Formula, Symmetry, System, Theory, True stress σ at a tensile strain of 15% [GPa], True stress σ at a tensile strain of 17.5% [GPa]
Ru, P63/mmc, "ordered alloy with Hf substituting for 1 of 16 Ru atoms, P-6m2 Ru15Hf cell, zero net charge, [0001] tensile loading, transverse and shear stresses relaxed", RPBE, 30.3, 29.3